Task: estimate the r2SCAN+rVV10 result for a La2BiO2(101)/monoclinic ZrO2(110) stack (remark: this method failed a lab check: work of separation).
Answer: work of separation 1.50 J/m²